Calculated properties

r²SCAN gives thulium molybdenum silicide (Tm$_2$Mo$_3$Si$_4$) (P2$_1$/c) a C11 of 303 GPa, a C12 of 118 GPa, a C13 of 95.0 GPa, a C22 of 299 GPa, a C23 of 89.2 GPa and a C33 of 333 GPa.
r²SCAN predicts that TiVCAs (P-3m1) has a C11 of 337 GPa, a C12 of 113 GPa, a C13 of 133 GPa, a C33 of 362 GPa, a C44 of 177 GPa and a C14 of -4.3 GPa.
r²SCAN predicts that the Mo-Cr compound MoCr$_5$ (Cmmm) has a C44 of 98.4 GPa, a C55 of 101 GPa and a C66 of 153 GPa.
r²SCAN+rVV10 gives C6H7Cl2N (P-1) a C45 of 0.1 GPa, a C46 of -0.9 GPa and a C56 of -2.1 GPa.
r²SCAN+rVV10 predicts that santite (KB$_5$O$_6$(OH)$_4$·2H$_2$O) has a C44 of 10.6 GPa, a C55 of 5.0 GPa and a C66 of 7.6 GPa.
r²SCAN gives Cu2Mo3Se4 (P-1) a C44 of 25.4 GPa, a C55 of 22.3 GPa, a C66 of 15.9 GPa, a C14 of 5.5 GPa, a C15 of 7.0 GPa and a C16 of 4.3 GPa.
r²SCAN predicts that the Hf-Ti-Ru compound Hf$_5$TiRu$_4$ (P4/mmm) has a C11 of 352 GPa, a C12 of 93.6 GPa, a C13 of 101 GPa, a C33 of 263 GPa, a C44 of 84.0 GPa and a C66 of 73.8 GPa.
r²SCAN+rVV10 gives barium calcium lanthanum sulfide (Ba$_2$CaLaS$_4$) (P2/m) a C44 of 48.2 GPa, a C55 of 47.0 GPa, a C66 of 34.0 GPa, a C15 of -16.6 GPa, a C25 of 16.8 GPa and a C35 of 0.0 GPa.
r²SCAN predicts that the Ti-Nb-Rh compound Ti$_4$NbRh$_5$ (P4/mmm) has a C11 of 328 GPa, a C12 of 122 GPa, a C13 of 166 GPa, a C33 of 308 GPa, a C44 of 66.7 GPa and a C66 of 50.1 GPa.
r²SCAN+rVV10 gives sodium barium strontium antimonide (Na$_3$BaSr$_2$Sb$_3$) (Amm2) a C44 of 20.2 GPa, a C55 of 25.8 GPa and a C66 of 28.0 GPa.
r²SCAN predicts that Zn$_2$SiSe$_4$ (I$\bar{4}$2m) has a C11 of 66.4 GPa, a C12 of 22.1 GPa, a C13 of 37.2 GPa, a C33 of 63.8 GPa, a C44 of 38.2 GPa and a C66 of 27.1 GPa.
r²SCAN gives Ca2NiAl4Si2 (I4/mmm) a C11 of 164 GPa, a C12 of 37.7 GPa, a C13 of 37.3 GPa, a C33 of 134 GPa, a C44 of 51.0 GPa and a C66 of 53.4 GPa.
r²SCAN predicts that lutetium yttrium oxide (LuY$_7$O$_{12}$) (I2$_1$2$_1$2$_1$) has a C44 of 75.0 GPa, a C55 of 75.6 GPa and a C66 of 76.0 GPa.
r²SCAN gives orthorhombic ZnGeN$_2$ (Pna2$_1$) a C11 of 334 GPa, a C12 of 129 GPa, a C13 of 89.4 GPa, a C22 of 325 GPa, a C23 of 97.3 GPa and a C33 of 381 GPa.
r²SCAN+rVV10 gives praseodymium bromide (PrBr$_3$) (P6$_3$/m) a C11 of 48.7 GPa, a C12 of 18.7 GPa, a C13 of 33.6 GPa, a C33 of 62.9 GPa and a C44 of 29.3 GPa.
r²SCAN+rVV10 gives (ClF$_2$)(BF$_4$) (P2$_1$/c) a C44 of 11.4 GPa, a C55 of 5.6 GPa, a C66 of 13.2 GPa, a C15 of 0.3 GPa, a C25 of 2.8 GPa and a C35 of -0.3 GPa.
r²SCAN predicts that titanium carbide (Ti$_{10}$C$_9$) (C2/c) has a C11 of 470 GPa, a C12 of 115 GPa, a C13 of 117 GPa, a C22 of 476 GPa, a C23 of 111 GPa and a C33 of 477 GPa.
r²SCAN+U gives V$_5$O$_4$(BO$_3$)$_2$ (P2$_1$2$_1$2) a C44 of 26.8 GPa, a C55 of 48.0 GPa and a C66 of 94.3 GPa.
r²SCAN predicts that the Zr-Co-Ni compound ZrCoNi$_2$ (P4/mmm) has a C11 of 266 GPa, a C12 of 138 GPa, a C13 of 131 GPa, a C33 of 292 GPa, a C44 of 114 GPa and a C66 of 116 GPa.
r²SCAN gives lanthanum bismuth oxide (La$_3$BiO$_7$) (Cmcm) a C11 of 198 GPa, a C12 of 88.6 GPa, a C13 of 89.0 GPa, a C22 of 221 GPa, a C23 of 107 GPa and a C33 of 238 GPa.
r²SCAN gives the Sc-Zn-Al compound Sc$_2$Zn$_{16}$Al (R3m) a C11 of 179 GPa, a C12 of 60.3 GPa, a C13 of 53.6 GPa, a C33 of 191 GPa, a C44 of 63.3 GPa and a C14 of -1.5 GPa.
r²SCAN+U predicts that K2Mn(SeO3)2 (R-3m) has a C11 of 122 GPa, a C12 of 45.8 GPa, a C13 of 22.9 GPa, a C33 of 79.6 GPa, a C44 of 13.8 GPa and a C14 of -0.2 GPa.
r²SCAN predicts that the Ti-Pd-Cu compound Ti$_2$Pd$_3$Cu$_4$ (C2/m) has a C46 of -9.5 GPa.
r²SCAN gives yttrium nickel zinc silicide (YNiZnSi$_2$) (I$\bar{4}$m2) a C11 of 219 GPa, a C12 of 63.6 GPa, a C13 of 83.2 GPa, a C33 of 231 GPa, a C44 of 94.3 GPa and a C66 of 66.9 GPa.